Simulation summary

GaAlN2 (P3m1)
functional: r²SCAN
highest hole effective mass in any crystal direction: 3.47 m0
DOS effective mass m$_d$* for holes: 2.75 m0
VB1–VB2 splitting at the VBM: 0.00 eV
closest approach in energy of the top valence band to the next lower band around the VBM: 0.00 eV

AlN
functional: r²SCAN
highest hole effective mass in any crystal direction: 3.67 m0
DOS effective mass m$_d$* for holes: 1.78 m0
VB1–VB2 splitting at the VBM: 0.22 eV
closest approach in energy of the top valence band to the next lower band around the VBM: 0.13 eV